Calculated properties

| crystal | space group | method | modulus of elasticity in shear [GPa] | elastic modulus [GPa] |
|---|---|---|---|---|
| CsRb2PdF5 | P4/mbm, no. 127 | r2SCAN+rVV10 | 16 | 41 |
| Ti5PdSb2 | P-4m2, no. 115 | r2SCAN | 62 | 162 |
| potassium triborate | P2_12_12_1, no. 19 | r2SCAN+rVV10 | 17.1 | 44 |
| TiTaAl6 | P4/mmm | PBE | 98 | 230 |